## amorphous InGaZnO₄ (a-InGaZnO₄), O atom (neighbours Ga at 1.86 Å (which has 4 O), Zn at 1.97 Å (3 O), In at 2.06 Å (5 O); 2.23 Å from the defect) at an O vacancy (charge 0; the missing O was bonded to 2 Ga and 1 Zn; nearest metals In at 2.1 Å, Zn at 2.1 Å, Ga at 2.2 Å, Ga at 2.9 Å and In at 3.2 Å), broadening width 1 eV, energies corrected to reproduce the experimental peak in ZnO
r2SCAN with a full core hole results
remark: not checked against measurements; a learned potential made the glass
peak cross-section of the O K-edge absorption (1st of 4 peaks): 0.90 Mb
peak cross-section of the O K-edge absorption (2nd of 4 peaks): 1.06 Mb
peak cross-section of the O K-edge absorption (3rd of 4 peaks): 0.33 Mb
peak cross-section of the O K-edge absorption (4th of 4 peaks): 0.35 Mb

## In-Zn-O in the amorphous phase (In:Zn at. ratio 1:3), O atom (neighbours Zn at 1.91 Å (which has 4 O), Zn at 1.91 Å (4 O), Zn at 1.94 Å (4 O), Zn at 2.05 Å (5 O)), pristine, quenched model 4, 1 eV broadening, energies calibrated against the measured ZnO peak
r2SCAN with half a core hole results
remark: not checked against measurements; a learned potential made the glass
peak cross-section of the O K-edge absorption (1st of 2 peaks): 1.29 Mb
peak cross-section of the O K-edge absorption (2nd of 2 peaks): 0.61 Mb

## amorphous indium gallium zinc oxide with an atomic ratio of In:Ga:Zn = 3:1:2, O atom (neighbours Zn at 1.97 Å (which has 3 O), Zn at 2.00 Å (4 O), Zn at 2.09 Å (4 O), In at 2.10 Å (5 O); 2.43 Å from the defect) at an O vacancy (charge 0; the missing O was bonded to 2 In and 2 Zn; nearest metals Zn at 1.7 Å, In at 2.0 Å, Zn at 2.3 Å, In at 2.5 Å and In at 3.2 Å), broadening width 1 eV, energies corrected to reproduce the experimental peak in ZnO
r2SCAN with half a core hole results
remark: not checked against measurements; a learned potential made the glass; it may ionize in a larger cell
peak cross-section of the O K-edge absorption (1st of 3 peaks): 0.98 Mb
peak cross-section of the O K-edge absorption (2nd of 3 peaks): 0.69 Mb
peak cross-section of the O K-edge absorption (3rd of 3 peaks): 0.59 Mb

## amorphous indium gallium zinc oxide with an atomic ratio of In:Ga:Zn = 2:1:2, O atom (neighbours Ga at 1.82 Å (which has 4 O), Zn at 1.88 Å (4 O), In at 2.13 Å (6 O)), pristine, quenched model 2, 1 eV broadening, energies calibrated against the measured ZnO peak
r2SCAN with a full core hole results
remark: not checked against measurements; a learned potential made the glass
peak cross-section of the O K-edge absorption (1st of 2 peaks): 1.12 Mb
peak cross-section of the O K-edge absorption (2nd of 2 peaks): 1.04 Mb

## amorphous indium gallium zinc oxide with an atomic ratio of In:Ga:Zn = 1:3:6, O atom (of a hydroxyl; neighbours Ga at 1.86 Å (which has 4 O), Zn at 1.91 Å (4 O); H at 1.005 Å; 1.0 Å from the defect) at interstitial H (charge +1; as a hydroxyl; nearest metals Zn at 2.4 Å, Ga at 2.5 Å, Zn at 2.6 Å, Zn at 2.8 Å and Zn at 2.9 Å), broadening width 1 eV, energies corrected to reproduce the experimental peak in ZnO
LAK with a full core hole on r2SCAN geometries results
remark: not checked against measurements; a learned potential made the glass
peak cross-section of the O K-edge absorption (1st of 3 peaks): 0.88 Mb
peak cross-section of the O K-edge absorption (2nd of 3 peaks): 1.55 Mb
peak cross-section of the O K-edge absorption (3rd of 3 peaks): 0.45 Mb

## In-Ga-O in the amorphous phase (In:Ga at. ratio 1:1), O atom (neighbours Ga at 1.86 Å (which has 4 O), In at 2.11 Å (5 O), In at 2.17 Å (5 O)), pristine, quenched model 2, 1 eV broadening, energies calibrated against the measured ZnO peak
r2SCAN with a full core hole results
remark: not checked against measurements; a learned potential made the glass
peak cross-section of the O K-edge absorption (1st of 3 peaks): 1.07 Mb
peak cross-section of the O K-edge absorption (2nd of 3 peaks): 0.87 Mb
peak cross-section of the O K-edge absorption (3rd of 3 peaks): 0.37 Mb

## amorphous indium gallium zinc oxide with an atomic ratio of In:Ga:Zn = 3:1:1, O atom (neighbours In at 2.10 Å (which has 5 O), In at 2.12 Å (6 O), In at 2.12 Å (5 O); 2.23 Å from the defect) at an O vacancy (charge +2; the missing O was bonded to 3 In; nearest metals In at 2.2 Å, In at 2.2 Å, In at 2.7 Å, In at 3.4 Å and In at 3.6 Å), broadening width 1 eV, energies corrected to reproduce the experimental peak in ZnO
r2SCAN with a full core hole results
remark: not checked against measurements; a learned potential made the glass; includes a lasting rearrangement of the glass
peak cross-section of the O K-edge absorption (1st of 3 peaks): 1.32 Mb
peak cross-section of the O K-edge absorption (2nd of 3 peaks): 0.61 Mb
peak cross-section of the O K-edge absorption (3rd of 3 peaks): 0.57 Mb

## In-Zn-O in the amorphous phase (In:Zn at. ratio 1:1), O atom (neighbours In at 2.07 Å (which has 5 O), In at 2.09 Å (5 O), Zn at 2.27 Å (5 O)), pristine, quenched model 3, 1 eV broadening, energies calibrated against the measured ZnO peak
r2SCAN with a full core hole results
remark: not checked against measurements; a learned potential made the glass
peak cross-section of the O K-edge absorption (1st of 4 peaks): 0.82 Mb
peak cross-section of the O K-edge absorption (2nd of 4 peaks): 0.74 Mb
peak cross-section of the O K-edge absorption (3rd of 4 peaks): 0.57 Mb
peak cross-section of the O K-edge absorption (4th of 4 peaks): 0.46 Mb

## amorphous In-Ga-Zn oxide (In:Ga:Zn = 1:1:2), O atom (neighbours Ga at 1.91 Å (which has 5 O), Zn at 1.92 Å (4 O), In at 2.09 Å (6 O), Zn at 2.43 Å (5 O)), defect-free, quenched sample 3, 1 eV broadening, energy scale calibrated to ZnO's measured peak
r2SCAN with half a core hole results
remark: not checked against measurements; a learned potential made the glass
peak cross-section of the O K-edge absorption (1st of 4 peaks): 0.82 Mb
peak cross-section of the O K-edge absorption (2nd of 4 peaks): 0.73 Mb
peak cross-section of the O K-edge absorption (3rd of 4 peaks): 1.15 Mb
peak cross-section of the O K-edge absorption (4th of 4 peaks): 0.43 Mb

## amorphous indium gallium zinc oxide with an atomic ratio of In:Ga:Zn = 1:1:4, O atom (neighbours Ga at 1.82 Å (which has 4 O), Zn at 1.89 Å (4 O), Zn at 1.94 Å (4 O)), pristine, quenched model 4, 1 eV broadening, energies calibrated against the measured ZnO peak
r2SCAN with a full core hole results
remark: not checked against measurements; a learned potential made the glass
peak cross-section of the O K-edge absorption (1st of 2 peaks): 1.10 Mb
peak cross-section of the O K-edge absorption (2nd of 2 peaks): 0.74 Mb

## amorphous indium gallium zinc oxide with an atomic ratio of In:Ga:Zn = 10:1:1, O atom (neighbours In at 2.04 Å (which has 5 O), In at 2.07 Å (6 O), In at 2.14 Å (6 O), In at 2.45 Å (7 O)), quench 4, defect-free, rearranged to lower energy, 1 eV broadening, energies calibrated to expt. ZnO peak
r2SCAN with a full core hole results
remark: not checked against measurements; a learned potential made the glass
peak cross-section of the O K-edge absorption (1st of 3 peaks): 1.05 Mb
peak cross-section of the O K-edge absorption (2nd of 3 peaks): 0.90 Mb
peak cross-section of the O K-edge absorption (3rd of 3 peaks): 0.36 Mb